According to WC, Fe3CoSi4 (space group R3) (+3.6% biaxial strain in the (0001) plane, other dimensions held) has a net spin moment of 0.30 μB per atom.
At the PBEsol level, Hf4CrN5 (space group R-3m) shows a net spin moment of 0.19 μB per atom.
According to TASK, Co8Fe4AlSi3 (space group Pm-3m) (+3% biaxial strain in the (001) plane) has a net spin moment of 1.44 μB per atom.
At the vdW-DF2 level, AlB2-type CrB2 (space group P6/mmm) (+2% biaxial strain in the (0001) plane) (remark: doubtful: it relaxed to a cell whose proportions differ from the given one's by over 8%) shows a net spin moment of 0.46 μB per atom.
At the BEEF-vdW level, MnFePtCo (space group Imm2) (-3.6% uniaxial strain along [100], other dimensions held) shows a net spin moment of 0.00 μB per atom.
According to PBEsol, YFe2S6 (space group P-31m) has a net spin moment of 0.08 μB per atom.
According to PBEsol, VPd3 (space group Fmmm) (+2% biaxial strain in the (001) plane) has a net spin moment of 0.00 μB per atom.
According to PBEsol+SOC, NiMoF6 (space group R-3) has a net spin moment of 0.00 μB per atom.
According to HSE06, Ca3NiO4 (space group R-3c) has a net spin moment of 0.25 μB per atom.
At the r²SCAN level, Fe3Al (space group Fm-3m) (-3.6% uniaxial strain along [111], other dimensions held) shows a net spin moment of 1.80 μB per atom. When unstrained Fe3Al (Fm-3m) is measured, the saturation moment per atom is 1.3 μB.
According to rVV10, FeIr6Cu (space group P4/mmm) (-2.4% uniaxial strain along [110]) has a net spin moment of 0.36 μB per atom.
According to BEEF-vdW, Mo2Ir3Co3 (space group Pm) has a net spin moment of 0.25 μB per atom.